crystal  space group  case  experiment  method  remark  result
Zr6InC  R-3  (11-20) surface, 4.3 Å film  -  HSE06  -  calculated band gap 0.00 eV
Ba3Sr2Ca  Cmmm  neutral O interstitial, 24-atom cell, from the pure elements  -  HSE06  doubtful: it includes the strain energy of another functional's geometry  defect formation energy -5.11 eV
NbO4V  #88  -  -  r²SCAN  -  largest spin moment on one atom 1.593 μB
NbPd  #12  -  -  PBEsol  -  density of states within about 0.2 eV of the Fermi level 0.850 states/eV per atom; mean Fermi velocity 3.898 10⁵ m/s; shear modulus (Hill average) 53.18 GPa; Young's modulus (Hill average) 146.7 GPa; Poisson's ratio (Hill average) 0.379; longitudinal speed of sound in a polycrystal 5.138 km/s
H4PdRb2  #136  (1 0 0) surface plane, 5.8 Å thick film  -  AM05  -  electron affinity 0.69 eV
TaSn2SSe5  Cm  neutral Li interstitial, 27-atom cell  -  rev-vdW-DF2  -  density of states within about 0.4 eV of the Fermi level 0.291 states/eV per atom
HfO4Zn2  #55  -  -  SevenNet-0 (machine-learned potential)  -  energy of formation -2.29 eV/atom
ZrGe2N4  R3m  Al substituting for Ge (3-fold site), 1 in 8  -  PBEsol  -  substitution energy -1.03 eV
Ag4SrZn  #187  Pd on the Ag site (8-fold site), 1 in every 24 substituted  -  HSE06  -  density of states within about 0.4 eV of the Fermi level 0.359 states/eV per atom
S2Sc3Se  #71  -  -  r²SCAN  -  density of states within about 0.2 eV of the Fermi level 0.535 states/eV per atom
CdSe3Zn2  #157  (10-10) surface plane, 6.1 Å thick film  -  Stillinger-Weber (force field)  -  surface energy 0.86 J/m2
ZnTe (zinc telluride)  #166  2D sheet, 2 layers thick  ZnTe (cubic): ionisation energy 5.76 eV (298 K, photoelectric threshold)  PBEsol+D3(BJ)  -  ionization energy 5.11 eV
C15 Cr2Ta  -  Fe on the Ta site, 1 in every 8 substituted  -  rev-vdW-DF2  -  density of states within about 0.4 eV of the Fermi level 1.029 states/eV per atom; spin polarisation near the Fermi level -4.93 %; net spin moment of the cell 4.151 μB; largest spin moment on one atom 2.561 μB
ScHf2Pt2  P4/mbm  Ti substituting for Sc, 1 in 6  -  SG4  -  substitution energy 0.47 eV
SrV3O8  C2/m  (110) surface, 9.3 Å film  -  LDA  -  electron affinity 4.59 eV
Al5Co2IrNiPt  #8  -  -  PBEsol  -  density 9.298 g/cm³; mean distance to the nearest neighbour 2.477 Å; lattice constant a 17.05 Å; lattice constant b 4.142 Å; lattice constant c 7.128 Å; β of the conventional cell 97.48 °
BiNa2Rb  #59  (1 0 0) surface plane, 10.9 Å thick film  -  HISS  -  ionization energy 3.43 eV
SSe7Ta2Zr2  #156  dopants on mutually distant sites  -  r2SCAN+rVV10  -  density of states within about 0.4 eV of the Fermi level 0.352 states/eV per atom
AlBGa3InP6  #8  -  -  r2SCAN-L  -  mean electron mass 0.24 m_e
Ir5V  #65  -  -  r²SCAN  -  density of states within about 0.2 eV of the Fermi level 0.592 states/eV per atom
C4FeLuMn3Sc  #5  -  -  HSE06  -  density of states within about 0.4 eV of the Fermi level 0.264 states/eV per atom; energy of mixing from LuScMn4C4 and LuScFe4C4 in the F222 structure -13.43 meV/atom
Ir2Y5  -  thin (001)-oriented layer, around 7 angstroms thick, outermost iridium swapped out for cobalt  -  HSE12+SOC  -  work function 2.98 eV
Ru2NiCu5  P3m1  -  -  PBEsol  without LO-TO splitting  top optical phonon 284 cm-1
Ba4SnGeBi4  Cm  -  -  r²SCAN  -  energy of formation -0.82 eV/atom